Calculated properties

At the r2SCAN meta-GGA level, Mg2CuAu4 (I4/mmm) shows a Re(ε) at 633 nm of -15 and an ε_2 at 633 nm of 13. At the r2SCAN meta-GGA level, CaPt3AuB (P6/mmm) shows a Re(ε) at 633 nm of -5.3 and an ε_2 at 633 nm of 20. According to r2SCAN meta-GGA, Ca2Au3Zn2 (C2/m) has a Re(ε) at 633 nm of -14 and an ε_2 at 633 nm of 14. At the r2SCAN+rVV10 level, La2Os2Cl (P63/mmc) shows a Re(ε) at 633 nm of 7.1 and an ε_2 at 633 nm of 10. According to r2SCAN meta-GGA, TiRh6Ga (P4/mmm) has a Re(ε) at 633 nm of -6.9 and an ε_2 at 633 nm of 39. According to r2SCAN meta-GGA, TaNi6Cu5 (P2/m) has a Re(ε) at 633 nm of -12 and an ε_2 at 633 nm of 26. According to r2SCAN meta-GGA, Au5Zn2 (C2/c) has a Re(ε) at 633 nm of -20 and an ε_2 at 633 nm of 8.0. At the r2SCAN meta-GGA level, LaCu2SnSb (P4/nmm) shows a Re(ε) at 633 nm of 3.8 and an ε_2 at 633 nm of 22. According to r2SCAN meta-GGA, Ta2Co2Zn (P4/mbm) has a Re(ε) at 633 nm of 11 and an ε_2 at 633 nm of 23. According to r2SCAN+rVV10, In2Zr3Te6 (C2/m) has a Re(ε) at 633 nm of 5.8 and an ε_2 at 633 nm of 10. At the r2SCAN+rVV10 level, PtAsTe4 (C2/m) shows a Re(ε) at 633 nm of -17 and an ε_2 at 633 nm of 25. At the r2SCAN meta-GGA level, La2Cu15Ag2 (R-3m) shows a Re(ε) at 633 nm of -9.3 and an ε_2 at 633 nm of 11.